melt-quenched amorphous Al0.84Si0.16O1.58 | r2SCAN+rVV10 (remark: a learned potential made the glass; this method failed its lab check; its conductivities tend to be low) | Allen–Feldman thermal conductivity κAF at T = 600 K 1.68 W m-1 K-1
melt-quenched amorphous S0.49Sb0.26Se0.13Ge0.12 | r2SCAN+rVV10 (remark: a learned potential made the glass; this method failed its lab check; its conductivities tend to be low) | Allen–Feldman thermal conductivity κAF at T = 600 K 0.173 W m-1 K-1